Computed values

Sb₂O₂Se (No. 11) by r²SCAN+D3(BJ) -> highest zone-centre vibration of the computed cell 640.1 cm⁻¹
Ba₂BiSbO₆ (No. 148) by DFT-HSE06 -> highest zone-centre vibration of the computed cell 700.8 cm⁻¹
Rb₂PdCl₂FBr (No. 38) by DFT-HSE06 -> highest zone-centre vibration of the computed cell 418.4 cm⁻¹
MgCd3Se4 (P-43m) by DFT-PBEsol -> highest zone-centre vibration of the computed cell 289.7 cm⁻¹
ordered Ga₂Si₀.₅Ge₁.₅O₇ (No. 166) by DFT-PBEsol -> highest zone-centre vibration of the computed cell 954.7 cm⁻¹
La4TeSe3Cl4 (Fmm2) by rVV10 -> highest zone-centre vibration of the computed cell 208.3 cm⁻¹
rock-salt ZnS (Fm-3m) by DFT-PBEsol -> highest zone-centre vibration of the computed cell 271.9 cm⁻¹
NbMnAl2 (Imm2) by DFT-HSE06 -> highest zone-centre vibration of the computed cell 411.3 cm⁻¹
MgCd₅S₆ (No. 8) by DFT-r2SCAN -> highest zone-centre vibration of the computed cell 336.2 cm⁻¹, energy of mixing from CdS and MgS in the F-43m structure 0.459 meV/atom
ScSbGa₂O₆ (No. 27) by DFT-r2SCAN -> highest zone-centre vibration of the computed cell 738.6 cm⁻¹
CsK₂H₆N₃ (No. 8) by DFT-PBEsol -> highest zone-centre vibration of the computed cell 3367 cm⁻¹
HfZrS4 (P2/m) by rVV10 -> highest zone-centre vibration of the computed cell 325.0 cm⁻¹, energy of mixing from HfS2 and ZrS2 in the R-3m structure 0.615 meV/atom
Rb₂PtSe₂ (No. 71) by DFT-r2SCAN -> highest zone-centre vibration of the computed cell 210.9 cm⁻¹
B4 ZnO by DFT-PBEsol -> highest zone-centre vibration of the computed cell 531.3 cm⁻¹
Fe3GaSi2 (P6/mmm), +1.6% biaxial strain in the (0001) plane by PET-OMat-S (machine-learned potential) -> highest zone-centre vibration of the computed cell 437.2 cm⁻¹, energy relative to the unstrained cell 8.988 meV/atom, mean in-plane stress, positive in tension 6.199 GPa
W₂S₅O (No. 12) by DFT-PBEsol -> highest zone-centre vibration of the computed cell 713.2 cm⁻¹
Ca₄AsSe₂Cl (No. 139) by r²SCAN+D3(BJ) -> highest zone-centre vibration of the computed cell 226.6 cm⁻¹
NaAgLi₂ZrO₄ (No. 8) by MACE-MPA-0 (machine-learned potential) -> highest zone-centre vibration of the computed cell 572.9 cm⁻¹
B₃AsPSb (No. 8) by DFT-r2SCAN -> highest zone-centre vibration of the computed cell 759.3 cm⁻¹, energy of mixing from B3As2Sb and B3P2Sb in the Imm2 structure 3.205 meV/atom
BP (No. 194) by r²SCAN+rVV10 -> highest zone-centre vibration of the computed cell 975.2 cm⁻¹
In₅As₃SO₂ (No. 25) by DFT-PBEsol -> highest zone-centre vibration of the computed cell 498.5 cm⁻¹
ordered Cs₂Si₀.₅Ge₀.₅S₃ (No. 8) by DFT-r2SCAN -> highest zone-centre vibration of the computed cell 580.5 cm⁻¹, energy of mixing from Cs2SiS3 and Cs2GeS3 in the C2/m structure 0.742 meV/atom
Ca₃PbF₈ (No. 221) by DFT-HSE06 -> highest zone-centre vibration of the computed cell 393.9 cm⁻¹, energy of mixing from CaF2 and PbF2 in the Fm-3m structure 19.67 meV/atom
Cu₂ZnIn₂Se₄S (No. 8) by DFT-r2SCAN -> highest zone-centre vibration of the computed cell 317.8 cm⁻¹, energy of mixing from Cu2ZnIn2S5 and Cu2ZnIn2Se5 in the Cm structure 0.923 meV/atom